DFT results

| formula | space group | theory | result |
|---|---|---|---|
| Ra2ZnReO6 | Fm-3m, No. 225 | DFT-r2SCAN | highest NQR line (O) 1.00 MHz |
| Ba2ScGeO6 | Fm-3m, No. 225 | DFT-r2SCAN | highest NQR line (O) 0.862 MHz |
| Ra2ZnTeO6 | Fm-3m | DFT-r2SCAN | highest NQR line (O) 2.60 MHz |
| Rb2CuInCl6 | Fm-3m, No. 225 | r2SCAN+rVV10 | highest NQR line (Cl) 14.1 MHz |
| skutterudite PrFe4Sb12 | - | DFT-r2SCAN | highest NQR line (Sb) 66.7 MHz |
| ordered Rb0.25Na0.75CaCl3 | Im-3, No. 204 | r2SCAN+rVV10 | highest NQR line (Cl) 3.03 MHz |
| Ba2CeNpO6 | Fm-3m, No. 225 | r2SCAN+U | highest NQR line (O) 0.384 MHz |
| NaCaIrH6 | F-43m, No. 216 | DFT-r2SCAN | highest NQR line (H) 0.063 MHz |
| Sr2NiBiN | P4/mmm, No. 123 | DFT-r2SCAN | highest NQR line (N) 1.45 MHz |
| Cs2AgRhBr6 | Fm-3m, No. 225 | r2SCAN+rVV10 | highest NQR line (Br) 173 MHz |
| LiGaHfBr6 | P-31c, No. 163 | r2SCAN+rVV10 | highest NQR line (Br) 59.6 MHz |
| NaLiCrCl6 | P312, No. 149 | r2SCAN+U | highest NQR line (Cl) 11.3 MHz |
| BaLa3Mn4O12 | Im-3m, No. 229 | r2SCAN+U | highest NQR line (O) 1.37 MHz |
| Rb2CuScBr6 | Fm-3m, No. 225 | r2SCAN+rVV10 | highest NQR line (Br) 67.8 MHz |
| CaYAsSe | R3m | r2SCAN+rVV10 | highest NQR line (As) 5.97 MHz; field gradient Vzz (Se) -1.44 ×10²¹ V/m²; field gradient's asymmetry (Se) 0.00 |
| NaAgCu2Se2 | P-3m1, No. 164 | DFT-r2SCAN | highest NQR line (Cu) 19.8 MHz; field gradient Vzz (Se) -2.52 ×10²¹ V/m²; field gradient's asymmetry (Se) 0.00 |
| ordered LiMg0.5Zn0.5PdGa | P-4m2, No. 115 | DFT-r2SCAN | highest NQR line (Zn) 0.596 MHz |
| Cs2PbCdBr6 | Fm-3m | r2SCAN+rVV10 | highest NQR line (Br) 85.4 MHz |
| LiAcIr2Ga2 | P-3m1, No. 164 | DFT-r2SCAN | highest NQR line (Ga) 12.3 MHz |
| Cs2NaTbCl6 | Fm-3m | r2SCAN+rVV10 | highest NQR line (Cl) 2.87 MHz |
| ordered K1.5Li0.5SeO3 | P-3m1, No. 164 | DFT-r2SCAN | highest NQR line (O) 2.58 MHz |
| Cs2LiUCl6 | Fm-3m, No. 225 | r2SCAN+U | highest NQR line (Cl) 3.31 MHz |
| NbAgGa2 | P4/mmm, No. 123 | DFT-r2SCAN | highest NQR line (Ga) 20.0 MHz |
| Rb2NaLuI6 | Fm-3m, No. 225 | r2SCAN+rVV10 | highest NQR line (I) 76.2 MHz |